DFT results

zinc blende beryllium sulfide in F-43m, no. 216 by DFT-HSE06 -> computed direct gap E_g^dir 6.81 eV, crystal density 2.38 g/cc, energy relative to competing phases -1197 meV per atom [lab value: density = 2.36 g/cm³ (ZnS type)]
Mg3Pt5B in P63/mcm, (10-10) surface by DFT-r2SCAN (remark: perhaps lowered by a distortion) -> E_surf 1.12 J/m²
Si₄O₇ in C2/c, no. 15 by DFT-HSE06 -> computed energy band gap 7.10 eV
IrSiSe in P2₁/c, no. 14 by DFT-r2SCAN -> bulk modulus B 157 GPa
AgPaO₃ in Pnma, no. 62 by DFT-r2SCAN -> modulus of rigidity (G) 37 GPa, modulus of elasticity in tension 101 GPa
Cs₂Ni₅Co₂O₆(AsO₄)₂ in P-1, no. 2 by r2SCAN+U+rVV10 -> cell volume per atom 13.1 Å3/atom
Fe₂CoPt in P4/mmm, no. 123 by DFT-r2SCAN -> bulk modulus B 206 GPa
Sr₅LaV₂O₇N₃ in P-1, no. 2 by DFT-r2SCAN -> cell volume per atom 15.2 Å3/atom